{"formula": "trigonal Ta2NbCN2", "sg": "P3m1", "case": "(11-20)-oriented surface, 8.9 Å film", "xc": "r²SCAN+SOC", "remark": "doubtful: it includes the strain energy of another functional's geometry", "surface energy [J/m2]": 3.03}
{"formula": "ScOBr", "case": "neutral point defect Sc_Br in a sheet, 24-atom cell", "xc": "HSE12", "remark": "doubtful", "electron affinity [eV]": 2.45}